Calculated properties

| formula | symmetry | case | method | remark | result |
|---|---|---|---|---|---|
| Mo/Si-terminated tetragonal MoSi2(110) surface with subsurface interstitial O | - | weakest-bound of 3 O_ads per cell (5.6 nm⁻²) taken to its lowest-energy site with depth between 2.15 and 4.3 Å, the rest remaining O_ads | BEEF-vdW on rescaled rev-vdW-DF2 geometries | the same calculation in rev-vdW-DF2 missed its lab check on pure metals | ΔE relative to on-surface O 3.88 eV |
| amorphous In-Zn-O with In:Zn = 1:2 | - | O atom (bonded to 2 In and 1 Zn; 3.58 Å from the defect) at interstitial H (charge -1; as H on metal; nearest metals Zn at 1.7 Å, Zn at 2.0 Å, In at 2.0 Å, In at 2.8 Å and Zn at 3.3 Å) | LAK on r²SCAN geometries | such values missed their lab check; a learned potential made the glass; it may ionize in a larger cell; usually not the lowest form at this charge | oxygen-17 quadrupolar coupling C_Q 4.14 MHz |
| Zr | P6_3/mmc, No. 194 | - | RPBE | - | a 3.262 angstrom; unit cell dimension c 5.205 angstrom |
| a 4-atom Re cluster on hydroxylated α-Al2O3(0001), with 15.3 bridging OH per nm² | - | lowest form found, unreacted with the surface | rev-vdW-DF2 | the same calculation in r2SCAN+rVV10 missed its lab check; may include a change of the surface itself | detachment energy of one atom to an isolated adatom 5.10 eV |
| La at the Σ7 (321)[-111] symmetric tilt grain boundary in bcc Mo | - | one solute atom per 0.93 nm² | GGA-PBEsol | only its sign in r2SCAN was checked against measurements | Rice-Wang change in cleavage work per impurity atom (negative when embrittling), impurity at its minimum-energy site on either cleaved surface -2.51 eV |
| Ni(111) without adsorbates | - | recoil ejection of Ni from the surface, Ni given momentum along the outward surface normal, 9 Ni-Ni bonds to the rest of the surface, no atom above it, 0.62 nm² cell, 0 K | r²SCAN molecular dynamics | this method missed its lab check on differences between elements' cohesive energies; from the kinematics of one elastic head-on hit from behind, so not a sputtering threshold | E_min for He ions to deliver the threshold recoil 25.9 eV; E_min for Ne ions to deliver the threshold recoil 8.14 eV; E_min for Ar ions to deliver the threshold recoil 6.43 eV; E_min for Kr ions to deliver the threshold recoil 6.40 eV; E_min for Xe ions to deliver the threshold recoil 7.26 eV; electron energy E_e required to produce the threshold recoil in a head-on elastic collision 145 keV |
| AlN(10-10) with all Al on-top sites singly occupied by OH and all N on-top sites by H | - | band of the C-H stretch of CH3 bonded to N (mixed with the antisymmetric C-H stretch of CH3 bonded to N; the 2nd highest in wavenumber of 3 such; one mode per cell) at the reacting site after the step O-H* + Hf(NMe2)4 → O-Hf(NMe2)3* + HNMe2, 0.9 nm² per periodic cell | r²SCAN+rVV10 | noisy force constants; the product may have lower forms | band position (harmonic approximation) 2952 1/cm; anharmonicity-corrected wavenumber (Morse model) 2822 1/cm; harmonic band position after H → D exchange 2179 1/cm |
| Sn at the coincidence interface of Cu(111) with two sheets of 2H-MoS2 | - | solute replacing Cu, d = 1.2 Å from the interface plane, solute density 1/1.04 nm⁻², coincidence cell 19:12, twist 6.6°, ε(MoS2) = -0.2%, -0.2% | r²SCAN+rVV10 | not checked against measurements; an idealized interface, with no sites tried inside the MoS2 | solute segregation energy, referenced to a substitutional site in bulk Cu (negative values favour segregation) 0.13 eV |
| WC (31-43) twin | - | - | r²SCAN + Landauer transport | this method missed its lab check on pure metals' clean boundaries | RA 10.7 fΩ m²; average electron reflection coefficient 74.5 %; Landauer conductance per unit cross-sectional area 0.06954 ×10¹⁵ S/m² |
| SiO2 on Si0.75Ge0.25(110) pseudomorphic to Si | - | Si dangling bond (backed by three Si, a centre of the Pb family) near the interface, 0.7 Å into the Si0.75Ge0.25 from interface 2, total charge 0, reaction: Si-H + HF → Si-F + H2 | RPBE | one path at one site in one model; an end point may not be fully relaxed; the products have a lower arrangement; not checked against measurements | activation energy of the reverse reaction 1.26 eV; energy change of the reaction (products minus reactants) -0.10 eV |
| single CuInP2S6-type layer of CuBiP2S6 | - | undistorted form, lattice and atoms fully relaxed | GGA-PBEsol | not checked against measurements | total-energy difference E_tot − E_tot(polar) 205.75 meV per 10-atom cell |
| GaAs | F-43m | interstitial Li at the As core of the 90° Shockley partial, Burgers vector 1/6⟨112⟩, line along ⟨110⟩, glide plane (111), core structure: glide set, with the double-period reconstruction, one defect per 16.0 Å of line | r²SCAN | this method missed its lab check in Si; the core shifts or is rebuilt, so it depends on the defects' spacing; includes the potential of a charged line, which depends on the cell | E_b to the dislocation (E_b > 0 attractive), E_F at midgap, q_core = -3, q_bulk = +1 0.48 eV; defect–dislocation binding energy for q = +1, positive for attraction -0.05 eV |
| indium-doped Zn2SnO4 (P4122) with In substituting on 3.12% of Zn sites (7.7×10²⁰ cm⁻³) | - | ordered array of neutral impurities, 6 nearest-neighbor O, pure host's r2SCAN lattice, local symmetry 2, spin-orbit coupling neglected | TASK on r²SCAN geometries | the same calculation in HSE06 missed its lab check; another form is close in energy, and other methods may prefer it | conductivity effective mass along c (pristine host, rigid-band model, same electron density) 0.421 m₀; m_opt,⊥c (undoped host, RBA, matched electron concentration) 0.414 m₀ |
| reactant adduct in the vapor-phase protolysis step Hf(NH2)I3 + NH3 → Hf(NH2)2I2 + HI | - | multiplicity: singlet | PW6B95-D3(BJ)//ωB97X-D3(BJ) | not checked against measurements | enthalpy minus the summed enthalpies of the isolated reactants, all at 298 K -86.3 kJ mol⁻¹ |
| oxidation of the Si–Ge bond in the SiGe cluster model SiF3-Ge(GeH3)3 by HO2⁻ in water | - | 3 more waters included explicitly, 1 mol dm⁻³ etchant, oxidation proceeds stepwise | r²SCAN-D4/SMD//B3LYP-D4 | this method missed its lab check | reactant-complex free energy at 25 °C, referenced to the free reactants 19.2 kJ mol⁻¹; G_rel of the intermediate (adduct, 25 °C, separated reactants as reference) -57.3 kJ mol⁻¹; Gibbs free energy of TS2 (Ge–O bond formation, Si–Ge and O–O bond cleavage, H transfer) relative to the separated reactants at 25 °C -63.1 kJ mol⁻¹; Gibbs free energy of the product complex relative to the separated reactants at 25 °C -499.2 kJ mol⁻¹ |
| Li and Hf co-doped wurtzite GaN (8.33% and 16.7% of cation sites, respectively) | - | stress-free, single Ga36Hf8Li4N48 special quasirandom structure, collective polarization reversal through the hexagonal-BN-like intermediate | r²SCAN | the same calculation in r2SCAN+rVV10 missed its lab check; real films switch at far lower fields | intrinsic coercive field from the maximum slope of the switching path, forward 23.2 MV/cm; theoretical intrinsic coercivity from the steepest slope of the polarization-reversal path, backward 24.4 MV/cm |
| diamond-cubic Ge | Fd-3m, No. 227 | pair made of a C substitutional and a N substitutional, at the measured lattice, charge -3, C1 symmetry, local vibrational mode: the 2nd highest of 5, an asymmetric Ge-C-Ge stretch | HSE | - | harmonic vibrational frequency (64-site supercell, single k-point) 612 1/cm |
| reaction Co(tmeda)* → Co(CH3N(CH2)CH2CH2N(CH3)CH3)* + H* on Al/Co-terminated CoAl(110) precovered with 5.5 AlCl per nm² | - | 0.91 nm² cell, tmeda: tetramethylethylenediamine | rev-vdW-DF2 | - | length of the breaking C-H bond in the transition state 1.55 angstrom; ν‡ (magnitude of the imaginary frequency, fixed slab) 948 1/cm; q_Bader(ads) at the TS -0.91 e; zero-point energy contribution to the forward activation barrier -0.13 eV |
| uncovered (0001) face of titanium | - | O atom (in C4MoO4; bonded to C) of reacted Mo(CO)6 (split into C4MoO4 (on Ti), C (on Ti), O (on Ti) and CO (on Ti)), at a coverage of 0.84/nm² | r²SCAN+rVV10 | other products may be lower | interatomic distance between bonded O and C atoms 1.15 angstrom; z − z(top heavy atom of the adsorbate-free surface) 4.2 angstrom |
| reaction AlH3(N(CH3)3)* → AlH3* + N(CH3)3* on Al-terminated γ-TiAl(110) precovered with 8.8 Cl per nm² | - | slab cell with a surface area of 1.37 nm² | r²SCAN+rVV10//rev-vdW-DF2 | the same calculation in rev-vdW-DF2 missed its lab check on clean surfaces' barriers; the layer has a lower arrangement that the search missed; the surface itself rearranges; counts from the reactant's rearranged layer; the search may have missed a lower arrangement of the layer; may include a further rebuilding of the surface; the layer is metastable; only an estimate, as no saddle converged; the slab's lower magnetic state isn't used | E_TS relative to the gas-phase reactant -1.03 eV; change in transition-state energy from the clean surface, with both energies relative to the gas -0.01 eV |
| NH2- and NH-covered beta-phase Si3N4(0001) (6.0 and 6.0 per nm², respectively) | - | Hf atom (in Cl5H5HfN3Si2; bonded to 3 N, and to 4 N of the surface) of the adsorbed product of the step Hf-N-H* + Si2Cl6 → Hf-N-Si(SiCl3)Cl2* + HCl (earlier: HfCl4 binds at N-H and loses Cl as HCl, then NH3 replaces the grafted group's Cl with NH2, releasing HCl (three times); SiCl3 = trichlorosilyl), at a coverage of 0.67/nm² | PBEsol ΔSCF on r²SCAN+rVV10 geometries | not checked against measurements; the product may have lower forms; less sure for a transition metal in a compound | ΔE_B(Hf 4f7/2) relative to Hf bound to 4 Cl in HfCl4(g) -4.81 eV |
| the reaction Co(CH2CCH2)(CO)* → Co(CO)* + CH2CCH2* on Co(0001) | - | - | harmonic transition-state theory on RPBE//rev-vdW-DF2 | the saddle has no imaginary mode on a rigid slab | log10 of the forward rate coefficient in s⁻¹ at 200 °C 7.4; log10 of the forward rate coefficient in s⁻¹ at 300 °C 8.5; log10 of the forward rate coefficient in s⁻¹ at 400 °C 9.2 |
| reaction Al(C2H5)(Cp)* → Al(C2H5)* + (Cp)* on Al/Cu-terminated η2-CuAl(001) (axes b < c < a) | - | - | RPBE//rev-vdW-DF2 | - | reaction barrier measured from the adsorbed reactant 0.04 eV |
| a-SiO2 with OH:Si = 1:6 (Si36O75H6 cell) | - | reaction Si-OH + HBr → Si-Br + H2O of one molecule with one Si-OH bond, at a 1.61 Å scissile bond chosen as representative, where the attacked silicon has 4 O ligands and the leaving oxygen binds 1 H and 1 Si at 125° to the bond | rev-vdW-DF2 on r²SCAN+rVV10 geometries | not checked against measurements; the glass is a bond-switching model | E(pre-reaction complex) − E(empty glass) − E(free molecule) -0.32 eV |
| zinc-blende GaP | F-43m | Mn on Ga's site, net spin 4 μB at charge 0 and 5 μB at charge -1 | HISS | such values missed their lab check | effective phonon energy ħΩ in charge state 0, along the 0/-1 configuration coordinate 19 meV; E(q = -1, R_eq of q = 0) − E(q = -1, R_eq of q = -1) 0.12 eV; Huang–Rhys factor S for relaxation in charge state -1 from the geometry of charge state 0 4.9; effective phonon energy ħΩ in charge state -1, along the 0/-1 configuration coordinate 22 meV; PL band width W(0 K) for electron capture by the 0 state 0.14 eV |
| aqueous cleavage of the Si-O bond of Si(NH2)2(OH)-OSiH3 (a cluster model of silicon oxynitride) by HO2⁻ (keeping its O-O bond) | - | 3 additional explicit water molecules, 1 M etchant, associative mechanism | ωB97M-V/SMD//B3LYP-D4 | this method missed its lab check; probably overstates the barrier, as another protonated group would leave first | effective activation Gibbs energy at 25 °C (maximum rise above the lowest preceding minimum, reactants and off-path minima included) 59.9 kJ mol⁻¹; log10 of the Eyring rate constant per bond (s⁻¹) at 25 °C and 1 M etchant 2.3; log_10 of the per-bond second-order Eyring rate constant (M⁻¹ s⁻¹) at 25 °C in the dilute limit 4.3 |
| clean (100)-oriented TiN surface | - | N atom (in H3N2; bonded to H and N, and to Ti of the surface) of the adsorbed product of the step N2H4 → NHNH2* + H* (N2H4 dissociates at a bond to H), at a coverage of 0.86/nm² | PBEsol ΔSCF on r²SCAN+rVV10 geometries | its lab check passed, but had no case like this; the program warned about the relaxation's electronic state; the product may have lower forms | binding energy of the N 1s photoemission line (zero at the Fermi level, calibrated using one measured line) 398.26 eV; N 1s BE shift from the substrate signal 0.82 eV |
| InSb (F-43m) with Sn replacing 3.12% of the In atoms (4.5×10²⁰ cm⁻³) | - | periodic dopant array, charge state q = 0, cell fixed to the undoped r2SCAN+rVV10 lattice, no SOC | LAK on r²SCAN geometries | the same calculation in HSE06 missed its lab check; the Fermi level is uncertain; the sampled k-points may miss some valleys | Fermi level relative to the valence band maximum 1.164 eV; optical band gap widening 0.894 eV |
| VN | P-6m2, No. 187 | vacancy-assisted Ag migration, N-site species + V_N pair, chemical-potential range cut off by elemental precipitation or spontaneous vacancies, stability against other compounds not imposed | PBEsol on r²SCAN geometries | the same calculation in r2SCAN missed its lab check; an upper bound; diffusion in real samples may be far faster | diffusion activation energy at the equilibrium vacancy concentration under V-rich conditions 3.52 eV; diffusion activation energy at the equilibrium vacancy concentration under N-rich conditions 6.28 eV |
| SiBr3CH3* → SiBr2CH3* + Br* on the Si-terminated Mo5Si3(110) surface | - | - | optB88-vdW//rev-vdW-DF2 | the same calculation in rev-vdW-DF2 missed its lab check; DFT didn't follow the whole path | E_TS relative to the gas-phase reactant -0.20 eV |
| cubic ZnSe | - | Sb-on-Se substitution, defect charge -1, carrier-phonon scattering not included | HSE06 (partly with r²SCAN force constants) + T-matrix and Boltzmann transport | the same calculation in r2SCAN missed its lab check on dopants that give free carriers; the defect's scattering is probably a little low; the change in the bonds probably reaches beyond the atoms calculated | critical defect concentration for a 10% drop in κ_L at room temperature 6e+19 cm^-3 |
| O-vacancy defect near the interface of an amorphous Hf0.5Zr0.5O2 film on amorphous SiO2 | - | 0.8 Å into the amorphous SiO2 from interface 1, total charge +1, reaction: H in the O vacancy → the vacancy + H on a nearby anion | r²SCAN + transition-state theory with a kT/h prefactor | one path at one site in one model; not checked against measurements | log10(k_forward [s⁻¹]), ZPE included, at 125 °C -0.1; log10(k_forward [s⁻¹]), ZPE included, at 400 °C 5.5; log10 of the reverse-reaction rate per second with zero-point vibrational energy correction, 125 °C -7.0; log10 of the reverse-reaction rate per second with zero-point vibrational energy correction, 400 °C 1.4 |